When PbIrF₆ (R3̄, No. 148) is calculated with PBEsol, the net magnetization is 0.1 μB/atom.
When PuGe₂ (P6/mmm, No. 191) is calculated with PBEsol+SOC (remark: not the ground state), the net magnetization is 1.6 μB/atom.
When CeCoNiBi2 (P4/nmm) is calculated with PBEsol, the net magnetization is 0.1 μB/atom.
We ran HSEsol on CaFe3O4 (Pm-3m) (spins 120° order) and found that its net magnetization is 0.0 μB/atom.
We ran HSEsol on ZrNbTi₂V₂Ru₂ (P4̄m2, No. 115) and found that its net magnetization is 0.0 μB/atom.
We ran r²SCAN on Co2AgNi5 (P2) (+1.5% biaxial strain in the (001) plane) and found that its net magnetization is 0.9 μB/atom.
When Rb₂PuO₂Cl₄ (C2/m, No. 12) (ε_biax = +1.6% in the (001) plane) is calculated with PBEsol+U, the net magnetization is 0.2 μB/atom.
We ran HSE06 on HgCr₂O₄ (I4₁/amd, No. 141) (ε_biax = -2% in the (100) plane) and found that its net magnetization is 0.0 μB/atom.
We ran r²SCAN on Fe2Rh5Pd (I4/mmm) and found that its net magnetization is 0.0 μB/atom.
We ran mBEEF on SrMoFeP₂ (I4̄m2, No. 119) (parallel spins) and found that its net magnetization is 0.5 μB/atom.
We ran HSE06 on Sr₂CoO₂Cl₂ (I4/mmm, No. 139) and found that its net magnetization is 0.4 μB/atom.
We ran LDA on TiMnPdCd (Pmmm, No. 47) (ε_biax = +1.5% in the (010) plane) (remark: doubtful) and found that its net magnetization is 0.3 μB/atom.
We ran HSE06+D3 on C₄H₁₂CuN₂O₄ (P2₁/c, No. 14) and found that its net magnetization is 0.0 μB/atom.
When InMnVF₆ (P312, No. 149) (-3.6% [112̄0] uniaxial strain, lateral dimensions fixed) is calculated with rMS-RPBEl, the net magnetization is 0.8 μB/atom.
We ran PBEsol on Co₄Ni₃ (I4/mmm, No. 139) and found that its net magnetization is 1.2 μB/atom.
When BaFe₂Se₄ (I4/m, No. 87) is calculated with LDA (remark: not the ground state), the net magnetization is 0.0 μB/atom.